DFT results

## Ru2RhCoAl4 [R3m]
SevenNet-0 (machine-learned potential) results
cell volume per atom: 13.2 A^3/atom

## Nb3WMo6 [No. 11]
DFT-PBEsol results
D(E) averaged from about 0.4 eV below to about 0.4 eV above E_F: 0.523 states/eV per atom

## CsCu4S3 [P4/mmm]
HSE12s results
D(E) averaged from about 0.4 eV below to about 0.4 eV above E_F: 0.370 states/eV per atom

## Sc4Ir3Ag [No. 166], (11-20) surface, 6.8 Å film
DFT-PBEsol results
work function Φ: 3.98 eV

## HfTaNb2S8 [C2/m]
HSE06+D3(BJ) results
remark: doubtful: it includes the strain energy of another functional's geometry
heat of formation: -1.36 eV/atom

## WVS2Se2 [P3m1], neutral Se vacancy (site 2 of 4), 36-atom cell
PBEsol+DMFT results
max. long-lived d moment (PM state): 0.545 μB
maximum instantaneous local moment of a d shell: 1.843 μB

## In7N2PAs4 [Imm2], neutral As vacancy (site 4 of 4), 28-atom cell
DFT-r2SCAN results
average displacement of first-nearest-neighbor atoms away from the defect site: -0.158 Å
maximum host-atom displacement: 0.818 Å

## YRh2B2C, (100)-oriented film, about 8 Å thick, with Cu for the outermost Rh
DFT-PBEsol results
D(E) averaged from about 0.2 eV below to about 0.2 eV above E_F: 0.433 states/eV per atom
near-E_F spin polarization: 17.09 %
maximum local spin moment: 0.031 μB

## SrZn2AlSi [I4mm], (100) surface, 4.2 Å film
DFT-HSE06 results
D(E) averaged from about 0.2 eV below to about 0.2 eV above E_F: 0.359 states/eV per atom

## Cu3AgHg2Sn2S4Se4 [P1]
DFT-r2SCAN results
average nearest-neighbor distance around Ag (CN = 4): 2.581 Å

## Fe8N [No. 139]
DFT-r2SCAN results
D(E) averaged from about 0.4 eV below to about 0.4 eV above E_F: 0.446 states/eV per atom
near-E_F spin polarization: -24.63 %
maximum local spin moment: 2.923 μB
expt.: ordered moment 2.8 μB (α'', powder, for Fe, 298 K, average over Fe sites, approximate, neutron diffraction)

## ordered Ba0.5Sr0.5Tl2O2 [No. 10]
SevenNet-0+D3(BJ) (machine-learned potential) results
heat of formation: -1.49 eV/atom